formula & case & theory & remark & result \\
\hline
an isolated pair of neutral H and Cu atoms & lowest electronic state found, relative to the separate atoms & scalar-relativistic LDA & not checked against measurements & pair potential V(r) at r = 0.25 Å 398.2 eV; pair potential V(r) at r = 0.3 Å 255.1 eV; pair potential V(r) at r = 0.35 Å 168.5 eV; pair potential V(r) at r = 0.4 Å 114.5 eV; pair potential V(r) at r = 0.45 Å 79.74 eV; pair potential V(r) at r = 0.5 Å 56.64 eV \\
elementary step CHOH* → HCO* + H* at the Al/Rh-terminated (110) surface of RhAl & - & rev-vdW-DF2 & not checked against measurements & reaction energy with each species adsorbed separately -0.74 eV \\
a-Al$_{2}$O$_{3}$/a-InGaZn$_{4}$O$_{7}$ interface with a nearby oxygen vacancy & 1.9 Å into the amorphous Al2O3 from interface 1, total charge +2, reaction: H in the O vacancy + H on a nearby anion → the vacancy + H2 & HISS & one path at one site in one model; the reactants have a lower arrangement; not checked against measurements & forward energy barrier 0.64 eV; reaction energy ΔE$_{r}$ (E$_{FS}$ − E$_{IS}$) 0.00 eV \\
amorphous Si$_{3}$N$_{4}$ surface with 4.3 NH$_{2}$ nm⁻² and 4.3 NH nm⁻² & reaction [C2H3O2]* + Ru(EtCp)(dmpd) → dmpd* + [C2H3O2]Ru(EtCp) (Ru(EtCp)(dmpd) = (2,4-dimethylpentadienyl)(ethylcyclopentadienyl)ruthenium) at a full inhibitor layer of acetic acid (bound by AcOH + NH2* → C2H3O2* + NH3; 4.3 per nm²), 1.16 nm² periodic slab model & optB88-vdW//r2SCAN+rVV10 & not checked against measurements; from a constrained structure, not a true saddle; its edge-sharing tetrahedra may be unusually reactive; one patch of a glass that a learned potential made; the slab has a lower form & ΔE‡ relative to the separated reactants 4.46 eV; E$_{a}$ from the adsorbed state 5.66 eV \\